Computed values

According to DFT-r2SCAN, the manganese germanide Mn$_{8}$Ge (No. 69) has a lowest energy change on exchanging the positions of two dissimilar atoms of 0.25 eV.
At the DFT-HSE06 level, the thallium strontium oxide Tl$_{2}$Sr$_{3}$O$_{6}$ (No. 55) shows a theoretical E$_{g}$^dir of 1.83 eV.